At the r²SCAN+rVV10 level, ZrO2:Ga (Pca2₁, 12.5% cation-site substitution, 3.12% of O sites vacant for charge balance) ((111) film, in-plane biaxial strain +2%, a single quasi-random Zr28Ga4O62 configuration) (remark: the polar phase is strongly distorted) shows a mean Z* of Ga of 3.40 e, a mean Z* of Zr of 5.28 e and a mean Z* of O of -2.60 e.

According to r²SCAN+rVV10, wurtzite GaN with 8.33% Ca and 8.33% Zr on the cation sublattice ((0001) film, in-plane biaxial strain 0%, a single quasi-random Ga40Ca4Zr4N48 configuration) has an average Born effective charge of Ga perpendicular to the c axis of 2.67 e, an average Born effective charge of Ga along the c axis of 2.79 e, an average Born effective charge of Ca perpendicular to the c axis of 2.18 e, an average Born effective charge of Ca along the c axis of 2.40 e, an average Born effective charge of Zr perpendicular to the c axis of 3.86 e and an average Born effective charge of Zr along the c axis of 4.36 e.

According to r²SCAN+rVV10, P21/c Hf0.5Zr0.5O2 with 6.25% of the cations replaced by Ga, charge-balanced by O vacancies at 1.56% site concentration (in-plane cell vectors of the polar phase's (111) plane scaled by -2% biaxial strain, own orientation of lowest energy, one special quasi-random Hf15Zr15Ga2O63 cell) (remark: the monoclinic phase is strongly distorted) has a mean Z* of Ga of 3.42 e, a mean Z* of Hf of 5.16 e, a mean Z* of Zr of 5.26 e and a mean Z* of O of -2.59 e.

According to r²SCAN+rVV10, erbium-doped wurtzite GaN (16.7% of cation sites) (zero external stress, random alloy modelled by one Ga40Er8N48 SQS) has an average Born effective charge of Ga perpendicular to the c axis of 2.67 e, an average Born effective charge of Ga along the c axis of 2.78 e, an average Born effective charge of Er perpendicular to the c axis of 3.01 e, an average Born effective charge of Er along the c axis of 3.34 e, an average Born effective charge of N perpendicular to the c axis of -2.73 e and an average Born effective charge of N along the c axis of -2.87 e.

At the r²SCAN+rVV10 level, wurtzite GaN with 8.33% Mg and 4.17% Ta on the cation sublattice (zero external stress, random alloy modelled by one Ga42Mg4Ta2N48 SQS) shows an average Born effective charge of Ga perpendicular to the c axis of 2.66 e, an average Born effective charge of Ga along the c axis of 2.78 e, an average Born effective charge of Mg perpendicular to the c axis of 1.90 e, an average Born effective charge of Mg along the c axis of 2.00 e, an average Born effective charge of Ta perpendicular to the c axis of 3.54 e and an average Born effective charge of Ta along the c axis of 4.17 e.

At the r²SCAN+rVV10 level, scandium-doped wurtzite GaN (8.33% of cation sites) ((0001) film, in-plane biaxial strain +1%, a single quasi-random Ga44Sc4N48 configuration) shows an average Born effective charge of Ga perpendicular to the c axis of 2.67 e, an average Born effective charge of Ga along the c axis of 2.78 e, an average Born effective charge of Sc perpendicular to the c axis of 2.96 e, an average Born effective charge of Sc along the c axis of 3.30 e, an average Born effective charge of N perpendicular to the c axis of -2.69 e and an average Born effective charge of N along the c axis of -2.82 e.

At the r²SCAN+rVV10 level, wurtzite GaN with 4.17% Sr and 4.17% Sn on the cation sublattice (zero external stress, random alloy modelled by one Ga44Sr2Sn2N48 SQS) shows an average Born effective charge of Ga perpendicular to the c axis of 2.65 e, an average Born effective charge of Ga along the c axis of 2.79 e, an average Born effective charge of Sr perpendicular to the c axis of 2.29 e, an average Born effective charge of Sr along the c axis of 2.39 e, an average Born effective charge of Sn perpendicular to the c axis of 3.27 e and an average Born effective charge of Sn along the c axis of 3.50 e.

At the r²SCAN+rVV10 level, wurtzite GaN with 16.7% Zn and 16.7% Si on the cation sublattice ((0001) film, in-plane biaxial strain +2%, a single quasi-random Ga32Zn8Si8N48 configuration) shows an average Born effective charge of Ga perpendicular to the c axis of 2.69 e, an average Born effective charge of Ga along the c axis of 2.81 e, an average Born effective charge of Zn perpendicular to the c axis of 1.94 e, an average Born effective charge of Zn along the c axis of 2.03 e, an average Born effective charge of Si perpendicular to the c axis of 3.18 e and an average Born effective charge of Si along the c axis of 3.24 e.